DFT results

compound & space group & theory & K$_{0}$ [GPa] \\
\hline
hexagonal Zn$_{3}$Pt & P$\bar{6}$m2 & PBEsol & 128 \\